When orthorhombic Co₅P₃Tm in Pnma is calculated with r²SCAN, the Fermi-level density of states is 0.38 per eV per atom. When trigonal CaCo₂Ge₂Mg in P3̄m1 is calculated with r²SCAN, the Fermi-level density of states is 0.47 per eV per atom. We ran r²SCAN on orthorhombic InPt₂Y₂ in Cmmm and found that its Fermi-level density of states is 0.47 per eV per atom. We ran r²SCAN on monoclinic AuPd₂Sn₄ in C2/m and found that its Fermi-level density of states is 0.34 per eV per atom. When tetragonal PdSn₂ in I4₁/acd is calculated with r²SCAN, the Fermi-level density of states is 0.34 per eV per atom. When tetragonal Ca₈PdPt₅ in I4̄ is calculated with r²SCAN, the Fermi-level density of states is 0.33 per eV per atom. We ran r²SCAN on rhombohedral ScYZn₁₇ in R3m and found that its Fermi-level density of states is 0.22 per eV per atom. When monoclinic Co₂In₅Sc₄ in P2/m is calculated with r²SCAN, the Fermi-level density of states is 0.42 per eV per atom. We ran r²SCAN on monoclinic Ba₅Ge₄ in C2/m and found that its Fermi-level density of states is 0.19 per eV per atom. When hexagonal Ag₆Al₄Sr in P6̄m2 is calculated with r²SCAN, the Fermi-level density of states is 0.37 per eV per atom. When orthorhombic La₂Zn in Pnma is calculated with r²SCAN, the Fermi-level density of states is 0.65 per eV per atom. We ran r²SCAN on tetragonal Cr₃Ir₄Ni in I4/mmm and found that its Fermi-level density of states is 1.00 per eV per atom. We ran r²SCAN on trigonal P₂Sc₃Se in P3̄m1 and found that its Fermi-level density of states is 0.24 per eV per atom. We ran r²SCAN on hexagonal Hf₃Pd₂Zn₃ in P6̄2m and found that its Fermi-level density of states is 0.71 per eV per atom. When orthorhombic Al₅Cu₅Sr₂ in Pmmm is calculated with r²SCAN, the Fermi-level density of states is 0.39 per eV per atom. We ran r²SCAN on tetragonal AlCrMo in I4mm and found that its Fermi-level density of states is 0.24 per eV per atom.